First-principles data

Q: What does r²SCAN give for MgTiCoPt [F-43m]?
A: The imaginary dielectric function ε_2 (interband only) at 3 eV is 16 and the imaginary dielectric function ε_2 (interband only) at 5 eV is 7.4.